DFT results

Crystal, Space group, Functional, Result
monoclinic ordered ZnSe0.5Te0.5, "P2, no. 3", GGA-PBEsol, mean interatomic distance between tellurium and its 4 nearest neighbouring atoms 2.641 Å
monoclinic HgCd3TeS3, "Cm, no. 8", GGA-PBEsol, mean interatomic distance between tellurium and its 4 nearest neighbouring atoms 2.751 Å; mean interatomic distance between sulfur and its 4 nearest neighbouring atoms 2.560 Å